DFT results

Sn2Ge3SSe4 (space group Cm), Al replacing Sn (AlSn) (next to 6 Se), 1 in 6
functional: DFT (r2SCAN)
remark: doubtful: it includes the strain energy of another functional's geometry
ΔE_sub: 0.16 eV